Calculated properties

| Formula | Space group | Theory | Incompressibility [GPa] |
|---|---|---|---|
| AlPSeS3 | P1 | r2SCAN | 26 |
| Ru2GaGe | #225 | r2SCAN | 232 |